Simulation summary

1. Mg4Co2In5 (P2/m): r²SCAN volume per atom 20 Å³ per atom
2. Bi3Te4 (Cmmm): r²SCAN+rVV10 volume per atom 36 Å³ per atom
3. Y3Ni2Cu4 (C2/m): r²SCAN volume per atom 18 Å³ per atom
4. Ca2ScPd4Sn3 (P-4m2): r²SCAN volume per atom 22 Å³ per atom